Calculated properties

LuIr₂B₂N in I4/mmm, no. 139; PET-MAD-S 1.6 (machine-learned potential); highest Γ-point phonon frequency of the simulation cell 1168 1/cm
SbTaO4 in Pnc2; DFT-PBEsol; highest Γ-point phonon frequency of the simulation cell 803.6 1/cm
Ti₂N₂O in Fmmm, no. 69; DFT-PBEsol (remark: doubtful: it relaxed to a cell whose proportions differ from the given one's by over 8%); highest Γ-point phonon frequency of the simulation cell 859.6 1/cm
Na₂AcYTe₂S₂ in P2/m, no. 10; r2SCAN+D3(BJ); highest Γ-point phonon frequency of the simulation cell 234.9 1/cm
Ga₄Te₅Se in Cm, no. 8; PET-OMAD-S+D3(BJ) (machine-learned potential); highest Γ-point phonon frequency of the simulation cell 248.6 1/cm
Ca2RuH6 in Fm-3m; r2SCAN+D3(BJ); highest Γ-point phonon frequency of the simulation cell 1868 1/cm
Zr₂C in C2/m, no. 12; PET-OMat-S (machine-learned potential); highest Γ-point phonon frequency of the simulation cell 561.6 1/cm
Co₂InGe₂ in C2/m, no. 12; PET-OMat-S (machine-learned potential); highest Γ-point phonon frequency of the simulation cell 313.1 1/cm